Calculated properties

Compound, Symmetry, Case, Theory, Volume [Å3/atom]
K2AuF4, C2/m, initial symmetry C2/m, DFT-PBEsol, 17.3
Fe3NiSi, P213, +1.2% (001) biaxial strain, DFT-PBEsol, 11.0